Simulation summary

| Compound | Symmetry | System | Theory | Remark | Result |
|---|---|---|---|---|---|
| Be atom dissolved interstitially in amorphous InGaZnO4 | - | in charge state +2, mean value across supercells | DD-PBE0 on r²SCAN geometries | not checked against measurements; a learned potential made the glass; a lower path may be missing | diffusion barrier for 10 Å of travel starting at the global-minimum site 2.64 eV |
| Sc-doped tetragonal (P42/nmc) Hf0.5Zr0.5O2 with Sc on 12.5% of cation sites and compensating vacancies on 3.12% of O sites | - | -2% biaxial strain relative to the polar phase's (111) plane, lowest-energy orientation for this phase, one Hf14Zr14Sc4O62 SQS cell | LDA | not checked against measurements | computed band gap Eg (counting any defect levels) 3.92 eV |
| Pbca-HfO2 (antipolar orthorhombic polymorph) | - | polar-phase (101) in-plane lattice, ε∥ = -2%, this phase in its lowest-energy epitaxial orientation | r²SCAN+rVV10 | - | mean atomic charge of Hf from Bader analysis 2.73 e; mean atomic charge of O from Bader analysis -1.36 e |
| T-phase (P42/nmc) ZrO2 (001) film with 12 layers of metal ions and vacuum on both sides | - | bare slab, Miller indices for a 3.6 × 3.6 × 5.2 Å cell | r²SCAN+rVV10 | not checked against measurements | surface stress along the 5.08 Å cell edge (tensile positive) 2.12 N/m; surface stress component perpendicular to the 5.08 Å axis (positive in tension) 2.12 N/m; unsigned shear surface stress along the cell's 5.08 Å side 5.88 N/m |
| Ni3Si (trinickel silicide) | Pm-3m | bound H–vacancy pair, with the vacancy on the Ni site,, H coordinated by 5 Ni | r²SCAN | - | H vibrational energy ħω (lowest of three modes, frozen host lattice) 83 meV; second-lowest of the three local vibrational mode energies of H (host atoms fixed) 134 meV; highest of the three localised-mode energies of hydrogen (frozen host) 134 meV |
| GaAs (space group F-43m) doped with 8.1×10²⁰ cm⁻³ C occupying 3.7% of the Ga sublattice | - | periodic dopants in the neutral charge state, lattice vectors of the r2SCAN-relaxed undoped host, spin-orbit effects omitted | LAK on r²SCAN geometries | not checked against measurements; the conduction band edge is ill-defined | ΔE of the lowest split CBM level (doped minus undoped) -1.265 eV; unfolded spectral weight of the lowest component of the split conduction band minimum 20 %; energy shift on doping of the second-lowest component of the split conduction band minimum 0.134 eV; spectral weight of the second-lowest CBM-derived level 75 % |
| clean Co(0001) | - | C atom (bonded to H and 2 C, and to Co of the surface; one of 3 alike) of intact adsorbed benzene, adsorption density 1.19 nm⁻² | r²SCAN+rVV10 | - | C–H bond length 1.08 angstrom; length of the C–C bond 1.44 angstrom; carbon–cobalt bond distance to the surface 2.01 angstrom; z − z(top heavy atom of the adsorbate-free surface) 2.1 angstrom |
| reaction cyclo[C(CH3)(O)CHCHCHCH]* → (MeCp)* + O* on Ir(111) | - | - | harmonic transition-state theory on optB88-vdW//rev-vdW-DF2 | the same calculation in rev-vdW-DF2 missed its lab check on barriers | 200 °C forward rate constant, log10(k/s⁻¹) 3.9; 300 °C forward rate constant, log10(k/s⁻¹) 5.5; 400 °C forward rate constant, log10(k/s⁻¹) 6.7; log10 kb (s⁻¹ per site, unit coverages) at 300 °C 1.8 |
| Si2Cl6 on the 2×1 reconstructed Ge(100) surface terminated by one Cl per dimer atom | - | adsorbed as the whole molecule, 0.78 per square nanometre | r²SCAN+rVV10 | - | net QTAIM charge of the adsorbate 0.00 e; E_vac(after adsorption) − E_vac(before adsorption) 0.04 eV |
| aqueous cleavage of the Si-O bond of Si(CH3)3-OSi(OH)3 (a cluster model of a silylated oxide or low-k film) by two HF | - | 3 additional explicit water molecules, 1 M preassociated etchant, direct pathway without adduct formation | LC-ωPBE-D3(BJ)/SMD//B3LYP-D4 | this method missed its lab check | effective activation Gibbs energy at 25 °C (maximum rise above the lowest preceding minimum, reactants included) 95.5 kJ mol⁻¹; log10 of the pseudo-first-order Eyring rate constant per bond in s⁻¹ at 25 °C and 1 mol/L preassociated etchant -3.9 |
| GaAs (gallium arsenide) | F-43m | As_Ga substitutional defect at a 90° Shockley partial with Ga core, Burgers vector 1/6⟨112⟩, line along ⟨110⟩, glide plane (111), core structure: glide set, with the double-period reconstruction, one defect per 16.0 Å of line | HSE06 on r²SCAN geometries | not checked against measurements | ground-state charge of the core-segregated defect with EF at the middle of the band gap 2 e; most stable charge state in the bulk with the Fermi level at mid-gap 1 e; charge transition level ε(+2/+1) in the bulk, relative to the VBM 0.50 eV; charge transition level ε(+1/0) in the bulk, relative to the VBM 0.86 eV |
| Mg and Sn co-doped wurtzite AlN (25% and 25% of cation sites, respectively) | - | σ = 0, monodomain, single SQS configuration, Al24Mg12Sn12N48 | r²SCAN+rVV10 | not checked against measurements | elastic stiffness constant C11 296 GPa; elastic stiffness constant C12 117 GPa; elastic stiffness constant C13 96 GPa; elastic stiffness constant C33 278 GPa; elastic stiffness constant C44 85 GPa |
| Mo (molybdenum) | Im-3m | Hf impurity | RPBE on r²SCAN geometries | the same calculation in r2SCAN missed its lab check on differences between solutes | equilibrium activation enthalpy of vacancy-assisted diffusion, with its most stable site as the zero of energy 3.96 eV |
| pair of neutral Li and Ar atoms in vacuum | - | screened-to-unscreened ratio of the internuclear potential, for the lowest state found | scalar-relativistic r²SCAN | not checked against measurements | φ(r = 2 Å) 0.00138; φ(r = 2.2 Å) 0.000842; φ(r = 2.4 Å) 0.000591; φ(r = 2.6 Å) 0.000457; φ(r = 2.8 Å) 0.000362; φ(r = 3 Å) 0.000278 |
| perovskite GdScO3 | - | (001) film at +1% biaxial strain, space group P21/m, pseudocubic axes a ≤ b | r²SCAN+rVV10 | not checked against measurements | lattice parameter a 3.989 angstrom; length of lattice vector b 3.989 angstrom; lattice constant c 3.921 angstrom; volume per formula unit 62.30 Å³; average bond angle at anions shared by neighboring octahedra 141.1 °; max. cell-angle deviation from 90° 2.9 ° |
| one added water molecule (whole or as two hydroxyls) in amorphous In-Zn oxide (In:Zn = 5:1) | - | at a site beside a void where it rests at charge 0 as two hydroxyls, with O bonded to Zn at 2.00 Å, In at 2.27 Å, In at 2.28 Å, and O bonded to Zn at 2.10 Å, In at 2.20 Å, In at 2.22 Å, Fermi level at the conduction band minimum, against water vapour | HISS | a learned potential made the glass; not checked against measurements, and a related check on crystals missed; without dispersion; one site in one model | defect formation energy, q = 0 -1.59 eV |
| S_Al substitutional defect at the coincidence-site interface of NiAl(110) and Ta-terminated WC-structured TaN(0001) | - | area per solute 1.51 nm², supercell with 13:20 surface cells, rotation angle 16.1°, in-plane strains in TaN of 1.5% and -0.6% | RPBE | not checked against measurements; an idealized interface, with no sites tried inside the TaN | impurity segregation energy at the most favourable site with respect to a substitutional lattice site in bulk NiAl (negative = exothermic) -1.66 eV |
| amorphous SiO2 surface model (OH coverage = 4.1 nm⁻²) | - | band of the torsion of OH bonded to Si (one mode per cell) at the reacting site after the step O-H* + Si(nPr)(OMe)3 → O-Si(nPr)(OMe)2* + MeOH, supercell cross-section 1.5 nm² | rev-vdW-DF2 | such values missed their lab check in r2SCAN+rVV10; one small patch, and a learned potential made the glass; the product may have lower forms; less sure, as it couples to atoms that were held | harmonic wavenumber 738 cm⁻¹ |
| orthorhombic Sb2Se3 | Pnma | Ge on Sb's site, on the 4c site with 6 Se neighbours at a mean 2.95 Å | r²SCAN+rVV10 | - | germanium Bader net charge at a total defect charge of +3 1.01 e; germanium Bader net charge at a total defect charge of -1 0.72 e |
| the aqueous conversion of [Te(C6H5O7)(OH)4]⁻ (octahedral, singlet, ligand bound by 1 alcohol O and 1 carboxyl O, protonated at carboxyl O) to [TeO(C6H5O7)(OH)2]⁻ (octahedral, singlet, ligand bound by 1 alcohol O and 2 carboxyl O, protonated at carboxyl O) | - | balanced by liquid water; ligand, in any protonation state: citrate | r²SCAN-D4/SMD//B3LYP-D4 with no outer waters | not checked against measurements | ΔG°(25 °C) -3.8 kJ mol⁻¹ |
| non-crystalline In–Ga–Zn oxide with [In]:[Ga]:[Zn] = 1:4:1 | - | O atom (bonded to 2 In and 1 Ga; 2.58 Å from the defect) at an O vacancy holding one H (charge +1; as H on metal; the missing O was bonded to 1 In and 2 Ga; nearest metals Ga at 1.7 Å, Ga at 1.9 Å, In at 2.2 Å, Ga at 3.4 Å and In at 3.4 Å) | r²SCAN | such values missed their lab check; a learned potential made the glass | ¹⁷O QCC (C_Q) 5.27 MHz; quadrupolar asymmetry parameter ηQ 0.14 |
| P_Ni defect at a site 2.0 Å under the (111) surface of ferromagnetically ordered Ni | - | - | RPBE on rescaled rev-vdW-DF2 geometries | the same calculation in rev-vdW-DF2 missed its lab check on pure metals | substitution energy of P for Ni (P referenced to gas-phase PH3 minus 3/2 H2, Ni to ferromagnetic bulk Ni) -0.66 eV; energy of the impurity at this site relative to the same kind of site 4.0 Å deep (negative means more stable here) 0.01 eV |
| wurtzite AlN with Ca on 16.7% of the cation sites and Ti on 16.7% of the cation sites | - | stress-free, one quasi-random Al32Ca8Ti8N48 cell | HSE06 on r²SCAN+rVV10 geometries | this method missed its lab check | computed band gap Eg (counting any defect levels) 2.48 eV |
| CHNC(CH3)NC(ads) → CNC(CH3)NC(ads) + H(ads) on the Ru(0001) surface | - | - | optB88-vdW//rev-vdW-DF2 | not checked against measurements | reaction energy at infinite separation of the adsorbed species -0.22 eV |
| B1 magnesium oxide | - | Gd-on-Mg substitution, Δμi = 0 for all elements, relative to the elemental phases | rev-vdW-DF2 with HSE06 band edges | the guest's 4f shell is frozen; not checked against measurements | formation energy (EF = Eg/2) 0.60 eV; equilibrium charge state for a mid-gap Fermi level 1 e |
| gas-phase dissociation LaCp2 → LaCp + Cp | - | - | PBE0-D3(BJ)//ωB97X-D3(BJ) | not checked against measurements; a ground state's spin is unsure | D_0 4.18 eV |
| gas-phase reaction [Al(SiH3)3]2 → 2 Al(SiH3)3 | - | - | CCSD(T)//PBE0-D3(BJ) | not checked against measurements | ΔH_diss at 298 K 103.2 kJ mol⁻¹ |
| Si(110) with each topmost Si atom capped by a single H | - | band of the rock of CH3 bonded to Si (mixed with the antisymmetric Si-C stretch of CH3 bonded to Si; the 3rd highest in wavenumber of 3 such; 2 modes per cell) at the reacting site after the step Si-H* + SiMe3(NMe2) → Si-SiMe3* + HNMe2, supercell cross-section 1.3 nm² | r²SCAN+rVV10 | the product may have lower forms | intensity-weighted centroid of the harmonic frequencies 690 cm⁻¹; harmonic wavenumber with deuterium substituted for hydrogen 536 cm⁻¹ |
| SiH3(NMe2) adsorbed on bare Si0.5Ge0.5(100), with buckled dimers (p(2×2)) | - | coverage 0.82 per nm², intact | rev-vdW-DF2//r²SCAN+rVV10 | the same calculation in r2SCAN+rVV10 missed its lab check; one random arrangement of the alloy; at best metastable, as a reacted form is lower in r2SCAN+rVV10 | E_slab+ads − E_slab − E_ads,free -1.43 eV |
| T-phase (P42/nmc) Hf0.5Zr0.5O2 (112) film with 8 layers of metal ions and vacuum on both sides | - | 3.6 x 3.6 x 5.2 Å reference cell for hkl, interleaved Hf and Zr planes, top and bottom surfaces each with 3 H2O adsorbed per 37 Å² cell | one-shot HSE06 on r²SCAN+rVV10 orbitals and geometries | not checked against measurements; it may have no barrier to the lower form; some molecules are loosely bound and turn easily; sensitive to the arrangement of H; only metastable; the k-mesh can miss a band edge | ionization energy averaged over both surfaces 8.00 eV; mean electron affinity of the two faces 1.70 eV; computed band gap Eg (counting any surface states) 6.29 eV |
| gas-phase dissociative electron attachment e⁻ + VEtCl3 → VEtCl2⁻ (rearranged) + Cl | - | - | r²SCAN-D4//ωB97X-D3(BJ) | not checked against measurements | Eth (thermochemical, 0 K) 1.89 eV |
| Al3Zr (zirconium trialuminide) | Pm-3m | C at an interstitial site | RPBE + defect scattering theory | not checked against measurements | dilute-limit defect resistivity per at.% 10.0 μΩ cm per at.% |